Calculated properties

According to HISS, an yttrium dopant on a hafnium site (Y$_{Hf}$) in m-hafnium oxide (total spin moment of 2 μB in the +1 charge state and 1 μB in the 0 charge state) (remark: the same atoms are lower as another defect; from an extrapolated curve; such values missed their lab check) has a Franck–Condon shift d$_{FC}$ in charge state +1, from the geometry of charge state 0 of 1.35 eV and a mean number of phonons emitted (Huang–Rhys factor) on relaxing in charge state +1 from the charge 0 geometry of 44.
At the DFT (r2SCAN) level, an interstitial gold atom (Au$_{i}$) in corundum (alumina) (total spin moment of 1 μB in the 0 charge state and 0 μB in the -1 charge state) (remark: one charge is never the lowest (negative U); such values missed their lab check) shows a Franck–Condon shift d$_{FC}$ in charge state 0, from the geometry of charge state -1 of 1.60 eV, a mean number of phonons emitted (Huang–Rhys factor) on relaxing in charge state 0 from the charge -1 geometry of 54, a ħΩ (charge 0, 0/-1 configuration coordinate) of 24 meV, a Franck–Condon shift d$_{FC}$ in charge state -1, from the geometry of charge state 0 of 1.37 eV, a mean number of phonons emitted (Huang–Rhys factor) on relaxing in charge state -1 from the charge 0 geometry of 33 and a ħΩ (charge -1, 0/-1 configuration coordinate) of 34 meV.
At the HISS level, an interstitial gold atom (Au$_{i}$) in c-silicon (total spin moment of 0 μB in the +1 charge state and 1 μB in the 0 charge state) (remark: one charge is never the lowest (negative U); such values missed their lab check) shows a Franck–Condon shift d$_{FC}$ in charge state +1, from the geometry of charge state 0 of 0.16 eV.
At the DD-r²SCAN level, a nitrogen dopant on an oxygen site (N$_{O}$) in monoclinic gallium oxide (3-fold Ga-coordinated O site, mean distance 1.91 Å, total magnetic moment 1 μB for q = +4 and 0 μB for q = +3) (remark: it has rearranged away from the named sites; the same atoms are lower as another defect; one charge is never the lowest (negative U); the spin is unsure; such values missed their lab check) shows a Franck–Condon shift d$_{FC}$ in charge state +4, from the geometry of charge state +3 of 1.84 eV, a mean number of phonons emitted (Huang–Rhys factor) on relaxing in charge state +4 from the charge +3 geometry of 50, a ħΩ (charge +4, +4/+3 configuration coordinate) of 33 meV, a Franck–Condon shift d$_{FC}$ in charge state +3, from the geometry of charge state +4 of 1.75 eV, a mean number of phonons emitted (Huang–Rhys factor) on relaxing in charge state +3 from the charge +4 geometry of 43 and a ħΩ (charge +3, +4/+3 configuration coordinate) of 37 meV.